Computed values

[DD-PBE0 on HSE06 geometries] orthorhombic HfO₂ (Pca2₁, no. 29), Ti_Hf-Si_Hf pair, charge -3, spin 3/2, about C1 symmetry, nucleus: O with 1 Si at 1.67 Å, 1 Hf at 2.11 Å and 1 Ti at 2.20 Å, 2.2 Å from the atom with the most spin (remark: a state with opposed spins is lower; the ground state is unsure; the electron may be partly the host's own): isotropic hyperfine parameter a for ¹⁷O = -13.5 MHz, anisotropic part b of the ¹⁷O hyperfine interaction (A∥ = a_iso + 2b) = -2.96 MHz, Voronoi atomic spin population ρ = 0.090 electrons
[r²SCAN on HSE06 geometries] θ-Al2O3 (C2/m), Ga on Al's site next to N on O's site, charge 0, spin 1/2, on the Al site with 4 O at a mean 1.77 Å and the O site with 3 Al at a mean 1.79 Å, about C1 symmetry, nucleus: O with 3 Al at 1.76 to 1.89 Å, 2.6 Å from the atom with the most spin (remark: in a test radical the isotropic part was over 25% off the all-electron value): isotropic hyperfine parameter a for ¹⁷O = -25.2 MHz, anisotropic part b of the ¹⁷O hyperfine interaction (A∥ = a_iso + 2b) = -11.0 MHz
[DD-PBE0 on HSE06 geometries] baddeleyite (ZrO₂), Oᵢ-Si_Zr pair, charge -1, spin 1/2, about C1 symmetry, nucleus: O with 4 Zr at 2.15 to 2.26 Å and 1 O at 2.37 Å, 3.95 Å from the atom with the most spin (remark: this charge is never the stable one): isotropic hyperfine parameter a for ¹⁷O = -4.95 MHz, anisotropic part b of the ¹⁷O hyperfine interaction (A∥ = a_iso + 2b) = -2.75 MHz, ¹⁷O NQCC = 1.27 MHz, Voronoi atomic spin population ρ = 0.015 electrons